According to transition-state theory on optB88-vdW//r2SCAN+rVV10 (no better than guessing on published processes), the initial uptake of bis(acetylacetonato)dioxomolybdenum after the inhibitor acetylacetone (enol) (100 Pa; a layer with a one-molecule gap in each cell wherever it stays) on bare Mo(110) surface versus an amorphous Si₃N₄ surface with 4.3 NH₂ per nm² and 4.3 NH per nm² (P_prec = 10 Pa) (remark: r2SCAN+rVV10 missed its lab check on sticking probabilities; first steps on ideal surfaces, not a film's selectivity; one patch of a glass that a learned potential made; the limits are for a further step that takes 1 s or no time; the slab has a lower form; this approach missed its lab check on selectivity; uptake on Mo(110) may be too high; uptake on Si3N4 may be too low) has a minimum log10 ratio of the uptake rate on Mo(110) to that on Si₃N₄ at 150 °C of 0.0 and an upper limit of log10(R_Mo(110)/R_Si₃N₄) for uptake at 150 °C of 15.6.